DFT results

formula; space group; system; functional; remark; result
C49 TiSi2; -; with +1.5% equibiaxial strain applied parallel to (010); PBE+D2; -; density of states N(E) averaged over approximately EF ± 0.4 eV 0.307 states/eV per atom
LaSO(110); Cmce; 8.2 Å thick layer; revPBE; doubtful: it includes the strain energy of another functional's geometry; surface energy σ 0.8 J/m^2